Simulation summary

Co1 Fe2 O3 (space group I4/mmm); GGA-PBE; DOS within ~0.2 eV of EF: 0.731 states/eV per atom; spin polarisation of the electronic states near the Fermi level: -98.23 %; largest single-site spin moment (m_max): 3.680 μB
Mo (space group Im-3m); GGA-PBE; DOS within ~0.2 eV of EF: 0.623 states/eV per atom; average vF: 8.030 10⁵ m/s
Ga1 Sc1 (space group Pm-3m), (1 1 0) face, 9.5 Å slab; r²SCAN; DOS within ~0.2 eV of EF: 0.718 states/eV per atom
Ni2 Ru1 Si6 (space group Immm), (0 0 1) face, 11.6 Å slab; GGA-PBEsol; DOS within ~0.2 eV of EF: 0.397 states/eV per atom
Mg3Cd, (0001) film, about 10 Å thick, with Au for the outermost Cd; GGA-PBE (remark: doubtful); DOS within ~0.2 eV of EF: 0.424 states/eV per atom
Ag2 Ni1 Sn1 (space group P4/nmm); GGA-PBEsol; DOS within ~0.2 eV of EF: 0.435 states/eV per atom
Hf2CH (space group R-3m), (11-20) face, 8.2 Å slab; GGA-PBEsol; DOS within ~0.2 eV of EF: 0.530 states/eV per atom
Ti2AgCu (space group P4mm), (110) surface, 6.7 Å film; GGA-PBE; DOS within ~0.2 eV of EF: 1.145 states/eV per atom